Calculated properties

| crystal | symmetry | case | method | remark | result |
|---|---|---|---|---|---|
| rutile titania | - | Os$_\text{Ti}$, charge 0, spin 1, about D2h symmetry, nucleus: Ti with 6 O at 1.91 to 2.00 Å, 3.59 Å from the atom with the most spin, mean of 4 alike | r2SCAN on HSE06 geometries | hardly checked against measurements for such a metal; in a test radical the isotropic part was over 25% off the all-electron value | A$_{iso}$(⁴⁷Ti) -0.68 MHz; ⁴⁷Ti anisotropic hyperfine coupling b (A∥ = a + 2b) -0.35 MHz |
| hexagonal germanium oxide | - | Ti$_\text{Ge}$, charge +1, spin 1/2, about C1 symmetry, nucleus: Ti with 4 O at 1.76 to 1.99 Å, part of the defect, 1.99 Å from the atom with the most spin | PBEsol on HSE06 geometries | transition-metal guests' couplings missed their lab check; a lower, rearranged state exists; much of the isotropic part may be the PAW potential's error; the orbital term is left out, and may be large | A$_{iso}$(⁴⁷Ti) 4.50 MHz |
| orthorhombic hafnium dioxide | Pca2$_{1}$ | Zr$_\text{Hf}$-Ti$_\text{Hf}$ associate, charge -2, spin 1, about C1 symmetry, nucleus: Ti with 7 O at 2.15 to 2.40 Å, part of the defect and with the most spin | r2SCAN on HSE06 geometries | transition-metal guests' couplings missed their lab check; much of the isotropic part may be the PAW potential's error; the electron may be partly the host's own; the orbital term is left out, and may be large; in a test radical the isotropic part was over 25% off the all-electron value | A$_{iso}$(⁴⁷Ti) 20.4 MHz |
| monoclinic zirconium oxide | - | O$_\text{i}$-Ti$_\text{Zr}$ associate, charge +1, spin 1/2, about C1 symmetry, nucleus: Ti with 7 O at 1.87 to 2.35 Å, part of the defect, 2.98 Å from the atom with the most spin | r2SCAN on HSE06 geometries | transition-metal guests' couplings missed their lab check; in a test radical the isotropic part was over 25% off the all-electron value | A$_{iso}$(⁴⁷Ti) 1.20 MHz; ⁴⁷Ti anisotropic hyperfine coupling b (A∥ = a + 2b) 0.09 MHz |